At the r2SCAN ΔSCF on r2SCAN+rVV10 geometries level, a surface Mg atom (bonded to 5 O, and to Cl of the adsorbate; 0.1 Å above the adsorbate-free surface's top heavy atom; one of 4 alike) beside intact adsorbed ZrCl4 on clean (100) surface of MgO (0.71 nm⁻² coverage) (remark: its lab check passed, but had no case like this; its calibration, in a metal, may not carry over; a bond of the surface opens) shows a core-level Mg 2p3/2 binding energy (from the vacuum level of the adsorbate-free surface, calibrated to one measured line) of 54.05 eV.